How well do first-principles methods describe ZrMo2O8 (C2/m)?

### Bulk modulus
| source | value | notes |
|---|---|---|
| r2SCAN+rVV10 | 31 GPa | calculated |
| lab | 19.1 GPa | δ |